Task: estimate the MACE-MPA-0 (machine-learned potential) result for Cs6OSe2 in P-3m1 (remark: without LO-TO splitting).
Answer: top optical phonon 210 cm-1

Q: What does LDA give for K3AlF6 in Fm-3m (started as Immm)?
A: The volume is 14.6 Å³/atom.

Task: estimate the PBEsol+DMFT result for Ti4O5 in I4/m (+2% biaxial strain in the (100) plane, other dimensions held).
Answer: largest lasting moment of a d shell in the paramagnet 0.227 μB, largest instantaneous moment of a d shell 1.448 μB and mass enhancement of the quasiparticles 1.407

Task: estimate the PET-MAD-S 1.6+D3(BJ) (machine-learned potential) result for Li3AgCl4 in R3m.
Answer: volume 21.4 Å³/atom

Q: What does r²SCAN give for Hf3TiC2S2 in P-3m1 (-1.2% biaxial strain in the (0001) plane)?
A: The strain normal to the (0001) plane is 0.687 %.

Task: estimate the rev-vdW-DF2 result for SiCAs2 in Pmn21.
Answer: volume 17.4 Å³/atom

Task: estimate the PBEsol result for KIn3I4 in Cmmm.
Answer: bulk modulus 17 GPa

Task: estimate the PBEsol result for IrCo2Ni2 in C2/m.
Answer: energy of formation 0.04 eV/atom

Q: What does HSE06 give for Si3Ge4 in C2/m?
A: The calculated smallest direct gap is 1.571 eV.

Q: What does PET-MAD-S 1.6 (machine-learned potential) give for Si3As4 in P-43m (-4.5% uniaxial strain along [111])?
A: The volume is 21.3 Å³/atom.

Task: estimate the PBEsol result for Sr2Mn4Si3Ge in Amm2 (at 8 GPa).
Answer: volume 15.9 Å³/atom

Q: What does PET-OMat-S (machine-learned potential) give for BaGd2Se3 in P-3m1 (on the lattice of BaLa2Se3)?
A: The shear modulus (Hill average) is 24.01 GPa, the Young's modulus (Hill average) is 58.16 GPa, the elastic constant C11 is 63.41 GPa, the elastic constant C12 is 14.57 GPa, the elastic constant C13 is 21.78 GPa and the elastic constant C33 is 59.01 GPa.